| Crystal | Case | Method | Remark | Log10 of the net rate per site in s⁻¹, ignoring competing reactions (150 °C) | Log10 of the net rate per site in s⁻¹, ignoring competing reactions (250 °C) | Log10 of the net rate per site in s⁻¹, ignoring competing reactions (350 °C) | Log10 of the net rate per site in s⁻¹, ignoring competing reactions (450 °C) |
|---|---|---|---|---|---|---|---|
| hydroxylated m-HfO2(-111) (2.3 terminal OH/nm², 2.3 bridging OH/nm²) | reaction O-H* + Hf(NEtMe)4 → O-Hf(NEtMe)3* + HNEtMe (Hf(NEtMe)4 = tetrakis(ethylmethylamido)hafnium), surface cell area 1.31 nm², p = 10 Pa | transition-state theory on rev-vdW-DF2//r2SCAN+rVV10 | this method missed its lab check on sticking probabilities | 4.1 | 4.0 | 2.8 | 1.2 |